(NH4)4P2O7 (#15) by r2SCAN+rVV10 → bulk-to-shear modulus ratio 4.26, longitudinal acoustic velocity 5.80 km/s, transverse sound velocity 2.45 km/s, mean acoustic wave velocity 2.77 km/s, Debye temperature TD 404 K, minimum lattice thermal conductivity 1.4 W/(m K)